Simulation summary

Formula, Space group, Case, Theory, Electronic density of states at the Fermi level N(E_F) [states/eV per atom]
LaZrC₄, P1̄, same cell size and shape as CaZrC₄, DFT-PBEsol, 0.285